First-principles data

| crystal | symmetry | case | method | remark | surface energy [J/m²] |
|---|---|---|---|---|---|
| CdHg2SeTe2 | Imm2 | (100) surface, 11.3 Å film | Stillinger-Weber (force field) | - | 0.51 |
| CuAgYLa | P4mm | (110) face, 10.0 Å thick | HISS | doubtful: it includes the strain energy of another functional's geometry | 0.93 |
| Al₃InAs₂Sb₂ | P3m1 | (11-20) face, 8.5 Å thick | DFT-PBEsol | - | 0.45 |
| Y3CBi | P4/mbm | (100) surface, 10.3 Å film | DFT-HSE06 | doubtful: it includes the strain energy of another functional's geometry | 0.98 |
| Cu₂Ni | P-3m1 | (10-11) face, 10.2 Å thick | EAM (force field) | - | 2.28 |
| NiHf₂GeSi | C2/m | (010) face, 5.8 Å thick | DFT-r2SCAN | - | 2.39 |
| TlThTe₂Br | P2₁/m | (001) face, 9.1 Å thick | DFT-HSE06 | - | 0.08 |
| Y6PSe3S2 | C2/m | (010) surface, 17.7 Å film | r2SCAN+rVV10 | - | 1.21 |
| Sn₄Au₅ | I4/m | (101) face, 11.3 Å thick | DFT-HSE06 | doubtful: it includes the strain energy of another functional's geometry | 0.44 |
| WTi₂ | I4/mmm | (110) face, 6.8 Å thick | SevenNet-l3i5 (machine-learned potential) | - | 1.96 |
| Ca₂SrBaSb₂O | I4mm | (100) face, 4.8 Å thick | DFT-r2SCAN | - | 0.74 |
| Ta3Zn2N | P4132 | (001) surface, 3.5 Å film | DFT-PBEsol | - | 2.96 |